dissociation SiH2Cl2* → SiHCl2* + H* on the mixed Ru/Si-terminated RuSi(110) surface (CsCl structure) precovered with 6.2 CO per nm², 0.97 nm² of surface per periodic cell | r2SCAN+rVV10//rev-vdW-DF2 (remark: the same calculation in rev-vdW-DF2 missed its lab check on clean surfaces' barriers) | forward barrier Ea,fwd, referenced to the adsorbed reactant 0.62 eV | reverse activation barrier from the separately adsorbed products 1.07 eV | Ea,app (from the gas-phase reactant) -0.68 eV | transition-state energy relative to that on the clean surface, both referenced to the gas phase 0.83 eV
the reaction HfCp(NH)Cl2* → HfCp(NH)Cl* + Cl* on Hf/N-terminated HfN(100) | r2SCAN+rVV10//rev-vdW-DF2 (remark: the same calculation in rev-vdW-DF2 missed its lab check) | forward barrier Ea,fwd, referenced to the adsorbed reactant 0.09 eV
reaction SiCl4* → SiCl3* + Cl* on Si-terminated tetragonal MoSi2(112) precovered with 3.6 (Cp) per nm², 1.65 nm² of surface per periodic cell | r2SCAN+rVV10//rev-vdW-DF2 (remark: the same calculation in rev-vdW-DF2 missed its lab check on clean surfaces' barriers; the barrier may be too high, as the path starts above the reactants' lowest state; the layer rearranges into a higher form than its reference, and a lower one may exist; the search may have missed a lower arrangement of the layer; the saddle is mainly another motion than the bond's breaking) | forward barrier Ea,fwd, referenced to the adsorbed reactant 2.77 eV | Ea,app (from the gas-phase reactant) 2.37 eV
reaction Ir(C2H4)2(Cp)* → Ir(C2H4)(Cp)* + C2H4* on Ir(111) precovered with 7.4 O per nm², 1.61 nm² of surface per periodic cell | optB88-vdW//rev-vdW-DF2 (remark: the same calculation in rev-vdW-DF2 missed its lab check on clean surfaces' barriers; the barrier may be far too high, as the path may not begin at the reactant's lowest pose; DFT didn't follow the whole path) | forward barrier Ea,fwd, referenced to the adsorbed reactant 1.16 eV